Bi2MgPb in P4/mmm was studied in PBEsol, where its ΔEf equals -0.1 eV atom⁻¹.
Li2O2Sr in I41/amd was studied in r2SCAN, where its ΔEf equals -2.2 eV atom⁻¹.